{"compound": "Zr2GaN", "space_group": "P63/mmc", "method": "isotropic Eliashberg theory in r2SCAN", "T_c (iso. Eliashberg, r2SCAN, incl. any SOC correction) [K]": 0.8}
{"compound": "RhBi2", "space_group": "Fm-3m", "system": "spin-orbit: if heavy", "method": "Eliashberg theory (on r2SCAN's linear response, with PBEsol's spin-orbit correction)", "T_c (iso. Eliashberg, r2SCAN, incl. any SOC correction) [K]": 3.5, "r2SCAN superconducting critical temperature from the anisotropic Eliashberg equations with any spin–orbit coupling (SOC) correction applied [K]": 3.7, "r2SCAN e-ph coupling parameter λ (incl. SOC correction, if any)": 0.77, "α²F-weighted log-average phonon energy from r2SCAN, including any correction for SOC [meV]": 9.3, "Sommerfeld constant from r2SCAN with any spin-orbit coupling correction included [mJ/(mol K²)]": 8.55, "clean-limit λ_L (r2SCAN, SOC-corrected where applicable) [nm]": 50}